When BNbO$_4$ in I$\bar{4}$, no. 82 is calculated with DFT (PBEsol), the static k value is 5.5.
When Ba$_2$ZrSnO$_6$ in Fm$\bar{3}$m, no. 225 is calculated with DFT (PBEsol), the static k value is 28.6.
When InGaB$_4$N$_6$ in Cm, no. 8 is calculated with r2SCAN meta-GGA (remark: doubtful), the static k value is 10.6.
We ran r2SCAN+D3(BJ) on Hf$_2$GeN$_4$ in I$\bar{4}$2d, no. 122 and found that its static k value is 27.1.
When Na$_2$Ba$_2$BiSb in P$\bar{4}$m2, no. 115 is calculated with DFT (PBEsol) (remark: doubtful), the static k value is 11.1.
When anti-K2NiF4-type Ca$_4$Sb$_2$O is calculated with DFT (PBEsol) (remark: doubtful), the static k value is 27.0.
When YCd$_2$PO$_6$ in R$\bar{3}$, no. 148 is calculated with r2SCAN meta-GGA, the static k value is 28.0.
When KRbH2F4 in I422 is calculated with DFT (PBEsol), the static k value is 6.7.
We ran r2SCAN meta-GGA on Y$_6$MoO$_{12}$ in R$\bar{3}$, no. 148 (+3% uniaxial strain along [11-20], other dimensions held) and found that its static k value is 39.7.
We ran r2SCAN+D4 on Li$_2$AgBiS$_4$ in I$\bar{4}$2m, no. 121 (remark: doubtful) and found that its static k value is 12.0.
We ran r2SCAN meta-GGA on paratellurite (tellurium dioxide) (-3% biaxial strain in the (110) plane, other dimensions held) and found that its static k value is 23.6. Measurements on unstrained TeO2 (paratellurite, P41212) find a static permittivity of 23.44 (single crystal, 300 K).
We ran DFT (PBEsol) on K$_2$YScTe$_4$ in P2/m, no. 10 (remark: doubtful) and found that its static k value is 15.2.
We ran r2SCAN meta-GGA on Ba$_2$ZrTiO$_6$ in Fm$\bar{3}$m, no. 225 (+1.5% uniaxial strain along [111]) (remark: doubtful: two programs disagree under PBEsol) and found that its static k value is 182.7.
When AlGa$_3$O$_4$ in P1, no. 1 is calculated with DFT (PBEsol), the static k value is 7.9.
We ran DFT (PBEsol) on Li$_2$V$_2$Se$_5$S in P1, no. 1 (remark: doubtful: it relaxed to a cell whose proportions differ from the given one's by over 8%) and found that its static k value is 12.3.
We ran DFT (PBEsol) on scheelite-type strontium molybdate (+1.5% biaxial strain in the (001) plane) and found that its static k value is 10.3. When unstrained SrMoO4 (I41/a) is measured, the static permittivity is 9.49 (ceramic, microwave frequency).
When CaHfF6 in Fm-3m is calculated with DFT (PBEsol), the static k value is 5.5.
We ran r2SCAN meta-GGA on Na$_2$CdSnSeS$_3$ in P1, no. 1 and found that its static k value is 7.5.
We ran DFT (PBEsol) on Mg$_3$ZnS$_2$Te$_2$ in C2, no. 5 and found that its static k value is 8.5.
We ran r2SCAN meta-GGA on InScAl$_3$N$_5$ in R3m, no. 160 (+1.2% uniaxial strain along [0001]) and found that its static k value is 10.1.
We ran r2SCAN meta-GGA on MgGa2Se3Te in P1 (+1.5% uniaxial strain along [010]) and found that its static k value is 9.2.
When FrYTe$_2$ in P6$_3$/mmc, no. 194 is calculated with r2SCAN meta-GGA, the static k value is 11.8.
When MgBeGe$_2$P$_4$ in I$\bar{4}$, no. 82 (on the lattice of MgBeSn2P4) is calculated with DFT (PBEsol) (remark: doubtful), the static k value is 14.0.
We ran r2SCAN meta-GGA on BaCaHgF$_6$ in Imm2, no. 44 and found that its static k value is 9.7.